First-principles data

Cr(110) coating on ThO2(110) by r2SCAN+rVV10 with HSE06 band edges -> Schottky barrier height for electrons 1.84 eV
cubic C(111) covered by hexagonal V2AlC(0001) by r2SCAN+rVV10 with HSE06 band edges (remark: this method failed a lab check: a barrier's change between two metals on one substrate) -> Schottky barrier height for electrons 4.39 eV, Schottky barrier height for holes 0.914 eV
I4/mmm In(001) on P42/mnm MgF2(100) by r2SCAN+rVV10 -> shortest film–substrate distance 2.90 angstrom, interfacial dipole 0.0957 eV
YRe4Si2 (space group P42/mnm), partner: sapphire(0001) by DFT-r2SCAN -> r2SCAN work of adhesion W_ad to α-Al₂O₃(0001) 1.94 J/m², W_adh/(2γ_film) on a sapphire(0001) substrate calculated with r²SCAN 0.35
Nb7C3 (space group P63) by DFT-r2SCAN -> formation energy per atom -0.5 eV/atom
rhombohedral Al2O3(0001) covered by tetragonal WSi2(101) by r2SCAN+rVV10 with HSE06 band edges (remark: this method failed a lab check: a barrier's change between two metals on one substrate) -> Schottky barrier height for electrons 4.53 eV, Schottky barrier height for holes 3.67 eV
F-43m TiCoSb(110) on I-42d CuInSe2(110) by r2SCAN+rVV10 with HSE06 band edges -> barrier height for holes going from TiCoSb to CuInSe2 0.460 eV, barrier height for electrons going from CuInSe2 to TiCoSb 1.12 eV
bcc Cr(100) on cubic C(111), coincidence cell 2 by r2SCAN+rVV10 -> shortest film–substrate distance 2.09 angstrom
orthorhombic CsPbBr3(010) covered by face-centered cubic Au(100) by r2SCAN+rVV10 with HSE06 band edges (remark: this method failed a lab check: a barrier's change between two metals on one substrate) -> Schottky barrier height for holes 0.787 eV
cubic LiBr(100) on cubic CsPbCl3(100), coincidence cell 3 by r2SCAN+rVV10 -> work per unit area to separate the interface into two free surfaces 0.294 J/m², shortest film–substrate distance 2.43 angstrom, interfacial dipole 0.939 eV
full-Heusler Co2FeAl(110) on orthorhombic SrHfO3(001), coincidence cell 2 by r2SCAN+rVV10 (remark: this method failed a lab check: work of separation) -> work per unit area to separate the interface into two free surfaces 1.40 J/m²
tetragonal MgF2(100) on cubic La2Hf2O7(110) by r2SCAN+rVV10 -> work per unit area to separate the interface into two free surfaces 0.628 J/m², shortest film–substrate distance 1.91 angstrom, interfacial dipole 0.859 eV
BeGeN2 (space group Pna21), partner: Ag(111) by DFT-r2SCAN -> W_adh with Ag(111) (DFT, r²SCAN) 1.41 J/m², r2SCAN wetting ratio with Ag(111) 0.78, interface energy γ_int with the (111) face of silver from r²SCAN 1.68 J/m²
I41/amd TaBO4(110) on P42/mnm TiO2(101) by r2SCAN+rVV10 with HSE06 band edges -> barrier height for holes going from TaBO4 to TiO2 -0.419 eV, barrier height for electrons going from TiO2 to TaBO4 1.50 eV
MAX-phase V2GaC(0001) on orthorhombic TiGe2(010) by r2SCAN+rVV10 -> work per unit area to separate the interface into two free surfaces 4.24 J/m², shortest film–substrate distance 2.56 angstrom, work function of V2GaC minus that of TiGe2 0.200 eV
cubic KCl(100) on tetragonal AcOBr(001) by r2SCAN+rVV10 -> work per unit area to separate the interface into two free surfaces 0.274 J/m², shortest film–substrate distance 3.14 angstrom, interfacial dipole -0.869 eV